DFT results

Pd2AuAgSn4 (#164), +1.5% uniaxial deformation along [0001], cell otherwise fixed
functional: HSE06
DOS within ~0.2 eV of E_F: 0.295 states/eV per atom

PtSc2SnO6 (#146)
functional: MGGAC
DOS within ~0.2 eV of E_F: 0.711 states/eV per atom

NiAl (nickel monoaluminide) (#166)
functional: HSE06
DOS within ~0.2 eV of E_F: 0.249 states/eV per atom
average Fermi velocity: 9.794 10⁵ m/s

Mg2CoSn (#194), (0001) biaxial strain, ε = -0.5%
functional: r2SCAN
DOS within ~0.2 eV of E_F: 0.531 states/eV per atom
energy relative to the unstrained structure: 0.535 meV per atom
⟨σ_∥⟩ (tension positive): -1.171 GPa